Relaxed structures from a DFT study of the aqueous cleavage of the Si-Si bond of SiH(OSiH3)(SiH3)-SiH3 (a cluster model of silicon's native oxide) by F⁻ with NH4⁺; 3 further explicit waters, its parts already together

They can include metastable forms and fragments. Learned potentials proposed many of the starting structures.

The reactants' complex (1 F, 20 H, 1 N, 4 O and 4 Si atoms, singlet), relaxed in B3LYP-D4 in a continuum of water:
30
pbc="F F F"
Si -3.172 3 -1.689
O -2.814 1.428 -1.391
Si -1.646 0.459 -0.653
Si -1.594 1.05 1.618
Si 0.384 0.873 -1.759
F 0.097 -1.08 0.468
N 2.298 -0.235 1.643
O 1.522 -2.8 -0.918
O -1.185 -2.935 1.836
O 3.933 -1.842 -0.03
H -3.209 3.235 -3.154
H -2.148 3.89 -1.082
H -4.5 3.324 -1.113
H -2.16 -0.91 -0.884
H -2.013 -0.069 2.505
H -0.24 1.495 2.04
H -2.526 2.188 1.876
H 1.451 1.307 -0.82
H 0.208 1.969 -2.756
H 0.874 -0.319 -2.501
H 2.357 -0.481 2.636
H 3.042 -0.735 1.106
H 2.417 0.778 1.542
H 1.363 -0.53 1.242
H 1.365 -2.636 -1.86
H 0.933 -2.156 -0.444
H -1.82 -2.465 2.396
H -0.72 -2.217 1.336
H 3.118 -2.221 -0.448
H 4.386 -1.367 -0.743

The products' complex (1 F, 20 H, 1 N, 4 O and 4 Si atoms, singlet), relaxed in B3LYP-D4 in a continuum of water:
30
pbc="F F F"
Si 0.757 0.093 2.155
O 0.927 -0.195 0.555
Si 1.03 0.958 -0.841
Si 3.211 0.161 -1.223
Si -2.106 3.483 0.003
F 1.106 2.063 -2.214
N 0.669 -2.814 -0.227
O -0.296 0.154 -1.543
O -2.478 -0.581 -0.089
O -2.014 -3.19 0.527
H 1.896 0.883 2.697
H -0.495 0.836 2.456
H 0.714 -1.215 2.858
H 0.754 2.12 0.056
H 3.214 -1.329 -1.323
H 4.093 0.492 -0.064
H 3.906 0.672 -2.441
H -3.405 4.203 0.028
H -1.846 2.997 -1.373
H -2.168 2.335 0.937
H 0.833 -1.812 0.057
H 0.768 -2.906 -1.243
H 1.35 -3.427 0.231
H -0.304 -3.08 0.059
H -0.55 0.529 -2.4
H -1.028 4.412 0.42
H -2.513 0.01 0.678
H -1.675 -0.293 -0.595
H -2.243 -2.236 0.373
H -2.109 -3.323 1.482

An intermediate (1 F, 20 H, 1 N, 4 O and 4 Si atoms, singlet), relaxed in B3LYP-D4 in a continuum of water:
30
pbc="F F F"
Si -0.431 -3.236 1.801
O -0.19 -1.78 1.095
Si 0.27 -1.435 -0.661
Si -1.856 -0.481 -0.966
Si 2.204 -0.235 -0.064
F 0.74 -1.117 -2.429
N -0.555 0.495 2.595
O -0.428 2.963 -1.549
O 0.667 1.333 -3.455
O 0.234 2.704 1.08
H -1.49 -4.018 1.106
H -0.853 -3.013 3.209
H 0.809 -4.059 1.802
H 0.424 -2.889 -0.956
H -2.894 -1.528 -0.732
H -2.126 0.105 -2.308
H -2.115 0.586 0.041
H 3.412 -1.058 -0.368
H 2.358 1.03 -0.835
H 2.282 0.114 1.383
H -1.542 0.594 2.855
H -0.421 -0.4 2.054
H 0.011 0.47 3.449
H -0.264 1.316 2.007
H -0.027 2.37 -2.234
H -0.212 3.862 -1.838
H 0.082 1.297 -4.227
H 0.69 0.407 -3.11
H 0.03 2.759 0.111
H 1.191 2.844 1.145

An intermediate (1 F, 20 H, 1 N, 4 O and 4 Si atoms, singlet), relaxed in B3LYP-D4 in a continuum of water:
30
pbc="F F F"
Si 1.061 -1.687 -2.423
O 1.217 -1.571 -0.79
Si 0.86 -2.225 0.676
Si 0.21 -0.695 2.312
Si -2.189 -2.152 0.141
F 2.385 -2.677 1.176
N 1.649 1.644 -0.661
O 0.933 3.558 1.267
O -1.006 0.774 -1.02
O -1.656 2.901 0.642
H -0.363 -1.804 -2.812
H 1.802 -2.876 -2.913
H 1.644 -0.462 -3.016
H 0.22 -3.556 0.59
H -0.892 -1.257 3.133
H 1.336 -0.379 3.245
H -0.222 0.586 1.707
H -3.56 -1.51 -0.026
H -2.311 -3.232 -0.921
H -2.476 -2.997 1.369
H 0.704 1.26 -0.888
H 2.259 0.889 -0.333
H 1.53 2.367 0.09
H 2.065 2.07 -1.496
H -0.031 3.385 1.119
H 1.1 3.29 2.183
H -1.419 0.742 -1.897
H -1.204 -0.108 -0.603
H -1.508 2.153 0.017
H -2.137 3.569 0.131
